Simulation summary

When the (211) surface of CoP3 in Im-3 (ending in half a plane of Co over P) is calculated with r²SCAN, the work function φ is 4.6 eV. When the (001) surface of Sr6Zn2N in P21/c (half a layer of Sr termination above 2 Zn) is calculated with r²SCAN, the work function φ is 2.8 eV. When the (103) surface of LuPd2Si2 in I4/mmm (Pd termination above Si) is calculated with r²SCAN, the work function φ is 4.2 eV. When the (001) surface of Sc2Ti2SbAs in I4mm (Sc termination above As) is calculated with r²SCAN, the work function φ is 2.5 eV. We ran r²SCAN on the (11-20) surface of Zr6RuTe2 in P-62m (Zr termination above 2 Zr) and found that its work function φ is 3.7 eV. We ran r²SCAN on the (110) surface of Ta2C in Pnnm (Ta termination above Ta and 2 C) and found that its work function φ is 3.8 eV. When the (110) surface of A-site-ordered perovskite PrCu3Ru4O12 (half a layer of O termination above 2 O and O) is calculated with r²SCAN, the work function φ is 6.0 eV. When the (0001) surface of LaNiCuAl in R3m (Ni termination above Al) is calculated with r²SCAN, the work function φ is 4.4 eV. We ran r²SCAN on the (001) surface of CaYPt4Si4 in P4mm (half a layer of Ca termination above Pt) and found that its work function φ is 2.4 eV. When the (100) surface of Y3InC in Pm-3m (ending in Y2C over YIn) is calculated with r²SCAN, the work function φ is 3.3 eV. We ran r²SCAN+rVV10 on the (11-20) surface of Cs2Mo3As3 in P-6m2 (2 As termination above Cs) and found that its work function φ is 3.1 eV. When the (10-10) surface of LaScRh2Ga2 in P-3m1 (ending in LaSc over RhGa) is calculated with r²SCAN, the work function φ is 2.8 eV.